Simulation summary

compound & symmetry & theory & elastic constant C13 [GPa] & elastic constant C33 [GPa] & elastic constant C44 [GPa] & Poisson's ratio (Hill average) & longitudinal speed of sound in a polycrystal [km/s] & transverse speed of sound in a polycrystal [km/s] \\
\hline
rhombohedral Mg2SnGeO6 & R3 & PBE & 95.29 & 285.8 & 93.59 & 0.261 & 7.494 & 4.264 \\